Computed values

formula, space group, system, method, remark, result, expt.
rock salt AlN with Cr on 16.7% of the cation sites, -, "stress-free, one quasi-random Al40Cr8N48 cell", r²SCAN+rVV10, not checked against measurements; an electronic state is unsure, a lattice parameter 4.059 Å, -
"Lu-substituted AlN in the layered hexagonal phase, kept flat, with Lu at 8.33% cation-site occupancy", -, "+3% biaxial strain relative to the wurtzite phase's (0001) plane, one Al44Lu4N48 SQS cell", r²SCAN+rVV10, not checked against measurements, a lattice parameter 3.251 Å; lattice constant c 4.326 Å, -
Chevrel phase LuMo6S8, -, -, r²SCAN, -, lattice parameter a (hexagonal setting) 9.125 Å; c (hexagonal axes) 11.225 Å, -
"Sc-substituted AlN in the layered hexagonal phase, kept flat, with Sc at 33.3% cation-site occupancy", -, "+1% biaxial strain relative to the wurtzite phase's (0001) plane, one Al32Sc16N48 SQS cell", r²SCAN, not checked against measurements, a lattice parameter 3.296 Å; lattice constant c 4.453 Å, -
LuSi, Cmcm, axes c < a < b, RPBE, -, unit-cell parameter a 4.189 Å; b 10.364 Å; lattice parameter c 3.787 Å, "a = 4.15, c = 3.75 Å (on the paper's own axes)"
"wurtzite GaN alloyed with Zn and W at 25% and 8.33% of the cation sites, respectively", -, "relaxed lattice parameters and positions (zero stress), one Ga32Zn12W4N48 SQS, no configurational averaging", DFT-LDA, not checked against measurements, a lattice parameter 3.191 Å; lattice constant c 5.183 Å, -
wurtzite Al0.75Sc0.25N with Ca on 8.33% of the cation sites and Zr on 8.33% of the cation sites, -, "stress-free, one quasi-random Al28Sc12Zr4Ca4N48 cell", r²SCAN+rVV10, not checked against measurements, a lattice parameter 3.336 Å; lattice constant c 5.024 Å, -
polar orthorhombic (Pca21) HfO2 with Ti on 12.5% of the cation sites, -, "(001) film at 0% biaxial strain, one quasi-random Hf28Ti4O64 cell", DFT-LDA, not checked against measurements, a lattice parameter 5.156 Å; lattice parameter b 4.937 Å; lattice constant c 4.968 Å, -
RP-structured Ba2TiO4, -, "(001) film at 0% biaxial strain, space group Fmm2, the ideal Ruddlesden-Popper cell's axes a ≤ b", GGA-PBEsol, not checked against measurements, unit cell parameter a 3.986 Å; b 3.986 Å; lattice parameter c 13.199 Å; V/f.u. 104.85 Å3; mean interoctahedral B–X–B bond angle 177.5 degrees, -
RbGa7, R-3m, -, r²SCAN, -, lattice parameter a (hexagonal setting) 6.625 Å; c (hexagonal axes) 28.379 Å, -
layered hexagonal (held flat) Al0.67Sc0.33N with Ge on 18.8% of the cation sites and compensating vacancies on 6.25% of the cation sites, -, "stress-free, one quasi-random Al20Sc16Ge9N48 cell", r²SCAN, not checked against measurements, a lattice parameter 3.446 Å; lattice constant c 4.350 Å, -
anatase TiO2 with 1 Al for Ti and 1 Ta for Ti in 8 formula units, -, "lowest arrangement found, stress-free, space group P-42m, the ideal anatase cell's axes a ≤ b", r²SCAN+rVV10, not checked against measurements, unit cell parameter a 3.769 Å; b 3.769 Å; lattice parameter c 9.559 Å; V/f.u. 33.94 Å3, -